{"formula": "rhombohedral Ba8NiPt3", "sg": "R-3m", "xc": "HISS", "average volume per atom [Å³ per atom]": 46}
{"formula": "orthorhombic BaMnN3", "sg": "Cmcm", "xc": "GGA-PBEsol", "average volume per atom [Å³ per atom]": 14}
{"formula": "cubic CuPd2Zn", "sg": "Fm-3m", "case": "+1.6% biaxial strain in the (110) plane", "xc": "HSE", "average volume per atom [Å³ per atom]": 14}
{"formula": "monoclinic Ca2O5Sc2", "sg": "C2/m", "xc": "WC", "average volume per atom [Å³ per atom]": 13}